First-principles data

amorphous SiO2 with 4.1 OH per nm², band of the symmetric C-H stretch of CH3 bonded to C (one mode per cell) at the reacting site after the step O-H* + O-Si(nPr)Cl2* → (O)2Si(nPr)Cl* + HCl (earlier: Si(nPr)Cl3 binds at O-H and loses Cl as HCl), 1.5 nm² cell | rev-vdW-DF2 (remark: not checked against measurements; one small patch, and a learned potential made the glass; the product may have lower forms) | IR intensity per cell from the dynamic dipole normal to the surface: 8.9 km/mol